DFT results

- wurtzite ZnO in P63mc, N on O's site next to a vacancy of O, charge 0, spin 1/2, about Cs symmetry, nucleus: Zn with 3 O at 1.94 to 1.95 Å, with the most spin, mean of 2 alike: HSE (remark: this charge is never the stable one; the isotropic part lacks core polarization) ⁶⁷Zn isotropic hyperfine interaction A$_{iso}$ 106 MHz, ⁶⁷Zn dipolar hyperfine coupling T (A∥ = a$_{iso}$ + 2T) 6.41 MHz
- monoclinic InGaZnO$_4$ (indium gallium zinc oxide) in P2/m, Li–Si defect pair (Li$_{\mathrm{Zn}}$–Si$_{\mathrm{Ga}}$), Ga and Zn ordered in rows, charge +1, spin 1/2, about C1 symmetry, nucleus: Zn with 4 O at 1.97 to 2.03 Å, 2.03 Å from the atom with the most spin: DD-PBE0 on HSE06 geometries (remark: the isotropic part lacks core polarization) ⁶⁷Zn isotropic hyperfine interaction A$_{iso}$ -13.6 MHz, ⁶⁷Zn dipolar hyperfine coupling T (A∥ = a$_{iso}$ + 2T) -0.75 MHz